compound	symmetry	method	remark	result
P4/mbm Mo3B2(100) on P-421m BaSe3(100)	-	r²SCAN+rVV10	-	shortest distance across 2.03 Å; interface dipole -1.21 eV
Im-3m Na(110) on Pm-3m HoHg(110)	-	r²SCAN+rVV10	-	work of separation 0.953 J/m²; shortest distance across 3.21 Å; contact potential -0.896 eV
body-centered cubic Mo(110) grown on antifluorite Ir<sub>2</sub>P(110)	-	r²SCAN+rVV10	-	work of separation 5.07 J/m²; shortest distance across 2.58 Å; contact potential -0.515 eV
tetragonal Sr<sub>2</sub>TiO<sub>4</sub>(001) on a trigonal CaMg<sub>2</sub>Sb<sub>2</sub>(0001) substrate	-	r²SCAN+rVV10 with HSE06 band edges	-	valence offset (film less substrate) -3.54 eV; conduction offset (film less substrate) -1.18 eV
orthorhombic PtGe<sub>2</sub>(010) grown on inverse perovskite Ti<sub>3</sub>AlN(100)	-	r²SCAN+rVV10	-	work of separation 2.70 J/m²; shortest distance across 2.61 Å; contact potential 0.590 eV
bilayer with LaOBr on top of PtO<sub>2</sub>	-	r²SCAN+rVV10 with HSE06 band edges	this method failed a lab check: barrier for holes	hole barrier from the lower sheet into the upper -0.303 eV
bilayer with AlOCl on top of BiClTe	-	r²SCAN+rVV10	-	binding energy 9.85 meV/Å²; spacing 3.62 Å; interface dipole -0.0895 eV
trigonal Ta<sub>2</sub>C(01-11)/cubic ZnS(110)	-	r²SCAN+rVV10 with HSE06 band edges	this method failed a lab check: a barrier's change between two metals on one substrate	electron barrier 0.953 eV; hole barrier 2.45 eV
orthorhombic CrSBr(001) on a B1 LiF(100) substrate	-	r²SCAN+rVV10 with HSE06 band edges	-	valence offset (film less substrate) 2.35 eV; conduction offset (film less substrate) -7.76 eV
Sc<sub>2</sub>Si<sub>2</sub>O<sub>7</sub>(111) (thortveitite type) covered by Au(111)	-	r²SCAN+rVV10 with HSE06 band edges	-	electron barrier 2.99 eV
SrMg<sub>5</sub>Sb<sub>4</sub> (strontium magnesium antimonide)	P-3m1, #164	r²SCAN+rVV10	-	work of adhesion to Mg(0001) by r2SCAN+rVV10 0.57 J/m²; energy of the interface with Mg(0001) by r2SCAN+rVV10 0.67 J/m²; wetting ratio with Mg(0001) by r2SCAN+rVV10 0.403
cubic LaSe(100) grown on MgCu2-type HfMo<sub>2</sub>(100)	-	r²SCAN+rVV10	-	work of separation 1.97 J/m²; shortest distance across 2.56 Å; contact potential -1.39 eV
BeO(10−10) (wurtzite type) covered by In(101)	-	r²SCAN+rVV10 with HSE06 band edges	-	electron barrier 5.03 eV
orthorhombic CuSe<sub>2</sub>(010)/orthorhombic Rb<sub>2</sub>ZnCl<sub>4</sub>(010)	-	r²SCAN+rVV10 with HSE06 band edges	this method failed a lab check: a barrier's change between two metals on one substrate	electron barrier 3.07 eV; hole barrier 2.89 eV
trigonal SnS<sub>2</sub>(0001) on a cubic SrSe(100) substrate	-	r²SCAN+rVV10 with HSE06 band edges	-	valence offset (film less substrate) -1.81 eV; conduction offset (film less substrate) -2.47 eV
rhombohedral LaAlO<sub>3</sub>(10-14) grown on monoclinic La<sub>2</sub>Si<sub>2</sub>O<sub>7</sub>(011)	-	r²SCAN+rVV10	-	work of separation 1.08 J/m²; shortest distance across 2.28 Å; interface dipole 1.99 eV